First-principles data

crystal, space group, system, functional, remark, result
Ba2PbSc4O9, #166, -, r2SCAN meta-GGA, -, orientationally averaged effective hole mass (harmonic average) 1.404 m₀
B4PN3, #44, -, GFN1-xTB (tight binding), -, orientationally averaged effective hole mass (harmonic average) 1.194 m₀; maximum phonon frequency at Γ (simulation cell) 1217 cm⁻¹
ZnAlGaSeTe3, P1, -, GGA-PBEsol, -, orientationally averaged effective hole mass (harmonic average) 0.256 m₀; Hill-averaged shear modulus GH 21.53 GPa; Young's modulus (Voigt–Reuss–Hill average) 53.76 GPa; maximum phonon frequency at Γ (simulation cell) 336.7 cm⁻¹; energy relative to the composition-weighted average of ZnAl2SeTe3 and ZnGa2SeTe3 in their P1 forms 1.292 meV atom⁻¹; Poisson's ratio (Hill) 0.249
GeI2, #186, -, r²SCAN+rVV10, -, orientationally averaged effective hole mass (harmonic average) 1.374 m₀
HfZr2TiS6O2, C2, -, SCAN, -, orientationally averaged effective hole mass (harmonic average) 0.840 m₀
Sn2SeSO10, #5, -, HSE06 hybrid DFT, doubtful, orientationally averaged effective hole mass (harmonic average) 4.946 m₀
Ti2Pd2GaBi, #122, -, optB86b-vdW, -, orientationally averaged effective hole mass (harmonic average) 1.009 m₀
BiGaO3, #26, -, DFT-LDA, -, orientationally averaged effective hole mass (harmonic average) 1.139 m₀
NaAcPb2Se4, #119, -, GGA-PBEsol, -, orientationally averaged effective hole mass (harmonic average) 0.316 m₀
CsKSnF6, P3m1, -, DFT-LDA, doubtful, orientationally averaged effective hole mass (harmonic average) 2.138 m₀
WMo2S5Te, #8, "2D sheet, 1-layer-thick film", vdW-DF-cx, -, orientationally averaged effective hole mass (harmonic average) 2.747 m₀
K2In2I5Br, P1, -, DFT-LDA, doubtful, orientationally averaged effective hole mass (harmonic average) 0.825 m₀
Ba5Bi2O2, #12, -, HSE06 hybrid DFT, doubtful, orientationally averaged effective hole mass (harmonic average) 1.229 m₀
B4P2AsSb, #8, -, BEEF-vdW, -, orientationally averaged effective hole mass (harmonic average) 0.277 m₀
CdZn4Se4Te, #5, -, r2SCAN meta-GGA, doubtful, orientationally averaged effective hole mass (harmonic average) 0.557 m₀
GaAl2PSb2, Imm2, -, r²SCAN+SOC, -, orientationally averaged effective hole mass (harmonic average) 0.181 m₀
Mg2Pb6Te5SSe2, P1, -, r2SCAN meta-GGA, -, orientationally averaged effective hole mass (harmonic average) 0.169 m₀
K5LiAs2, #166, -, HSE06 hybrid DFT, doubtful, orientationally averaged effective hole mass (harmonic average) 5.258 m₀
Hg2Mg4SSe5, Cm, -, GGA-PBEsol, -, orientationally averaged effective hole mass (harmonic average) 0.404 m₀
Li3Al2GaO6, #8, -, r²SCAN+D3(BJ), doubtful, orientationally averaged effective hole mass (harmonic average) 1.548 m₀
GaAl3AsPSb2, Cm, -, r2SCAN meta-GGA, -, orientationally averaged effective hole mass (harmonic average) 0.200 m₀; Hill-averaged shear modulus GH 39.56 GPa; Young's modulus (Voigt–Reuss–Hill average) 98.90 GPa; energy relative to the composition-weighted average of GaAl3As2Sb2 and GaAl3P2Sb2 in their Cm forms -2.031 meV atom⁻¹; Poisson's ratio (Hill) 0.250; empirically predicted hardness HV 5.974 GPa
BaRa2Al3Si3H3, #146, -, GGA-PBEsol, -, orientationally averaged effective hole mass (harmonic average) 0.639 m₀; median optical transition energy E_med 2.597 eV; energy relative to the composition-weighted average of RaAlSiH and BaAlSiH in their P3m1 forms 2.152 meV atom⁻¹
KSrSb, #194, -, rev-vdW-DF2, -, orientationally averaged effective hole mass (harmonic average) 0.137 m₀
BiSeBr, #156, "2D sheet, 1-layer-thick film", TPSS, -, orientationally averaged effective hole mass (harmonic average) 0.937 m₀